HSE06 gives a substitutional Se impurity neighboring a Cl interstitial defect in Si-I (ground-state structure at each charge state q) (remark: a charge isn't stable at this strain) a defect level (+1/0) above E_v with +2% biaxial strain in the (001) plane, in the energetically preferred orientation of 0.868 eV and a thermodynamic transition level (+1/0) relative to the valence band maximum, uniaxial stress along [110] giving +1% strain, energetically preferred orientation of 1.057 eV.